crystal	symmetry	system	method	remark	V/N [Å³ per atom]
YSc2S3	P-3m1	-3% uniaxial strain along [11-20]	r2SCAN meta-GGA	-	18.7
Co2RuNi2Al5	P4mm	-	r2SCAN meta-GGA	-	12.0
Mn7Pd9	I4/mmm	-	MACE-MPA-0 (machine-learned potential)	doubtful: it relaxed to a cell whose proportions differ from the given one's by over 8%	15.3
Pb<sub>2</sub>MgS<sub>3</sub>	No. 139	-	DFT (PBEsol)	-	23.5